Computed values

HISS run on baddeleyite-type HfO2, Cd at the Hf position (CdHf), spin magnetic moments of 2 and 1 μB in charge states +2 and +1, respectively (remark: the same atoms are lower as another defect; such values missed their lab check) finished: relaxation energy (charge +2, from the geometry of charge +1) = 1.26 eV, Huang Rhys factor (charge +2, from the geometry of charge +1) = 40, effective phonon energy (charge +2, along the +2/+1 configuration coordinate) = 27 meV, relaxation energy (charge +1, from the geometry of charge +2) = 1.40 eV, Huang Rhys factor (charge +1, from the geometry of charge +2) = 41, effective phonon energy (charge +1, along the +2/+1 configuration coordinate) = 30 meV
DFT-r2SCAN run on β-Si3N4 (P63/m), Ge on N's site, on the N site with 3 Si neighbours at a mean 1.73 Å, net spin 0 μB at charge +3 and 1 μB at charge +2, in a metastable form at charge +3 (remark: one charge is never the lowest (negative U); one charge would lose its carrier to a band; from an extrapolated curve; such values missed their lab check) finished: relaxation energy (charge +3, from the geometry of charge +2) = 0.94 eV
HISS run on low quartz (SiO2), C at the O position (CO), spin-polarized, total moment 1 μB at charge state +1 and 2 μB at charge state 0, not the lowest-energy structure but a metastable one at charge state 0 (remark: one charge is never the lowest (negative U); such values missed their lab check) finished: relaxation energy (charge +1, from the geometry of charge 0) = 2.60 eV